According to DFT (LDA), C4Cl4S3 (P-1) (at 4.5 GPa) has a theoretical band gap of 1.2 eV.

According to DFT-HSE06, SnGe5Se12 (C2) (+2% uniaxial strain along [100]) has a theoretical band gap of 2.5 eV.

Experimentally, unstrained SiP2 (phase not stated) has a band gap of 2.0 eV. At the PBEsol+SOC level, silicon diphosphide (Pa-3, #205) (fixed GeP<sub>2</sub> cell) shows a theoretical band gap of 0.0 eV.

At the DFT-HSE06 level, Nb<sub>3</sub>Mn<sub>5</sub>Co<sub>3</sub>Zn (P3m1, #156) shows a theoretical band gap of 0.0 eV.

According to DFT-PBEsol, CaTiPb<sub>2</sub>O<sub>6</sub> (F-43m, #216) (fixed SrTiPb<sub>2</sub>O<sub>6</sub> cell) has a theoretical band gap of 1.9 eV.

According to HSE12s, Zr4Ti2NbBi (Amm2) has a theoretical band gap of 0.0 eV.

According to CAM-B3LYP, AgZnCdTlS<sub>4</sub> (Aem2, #39) has a theoretical band gap of 4.0 eV.

According to sX-LDA, TeAsI (C2/m, #12) has a theoretical band gap of 0.7 eV.